PmPdSbO$_6$ (P$\bar{3}$1c)
functional: r²SCAN
electron mass (in the ab plane): 2.7 m_e
electron mass (along c): 3.6 m_e

Ca$_2$CuAlO$_5$ (Ima2)
functional: r²SCAN
shear modulus: 69.5 GPa
Young's modulus: 179 GPa
Poisson ratio: 0.29
density: 3.98 g/cm³
hydrostatic bulk modulus: 141 GPa
universal anisotropy index: 0.16